DFT results

Task: estimate the r2SCAN meta-GGA result for FeCsI3 (P63/mmc) (NM calculation) (remark: doubtful: two programs disagree under PBEsol).
Answer: energy relative to the ferromagnetically initialized state 1354 meV per Fe atom

Task: estimate the PET-OMAD-S (machine-learned potential) result for InAu3Mg4 (R-3m).
Answer: bulk modulus 73 GPa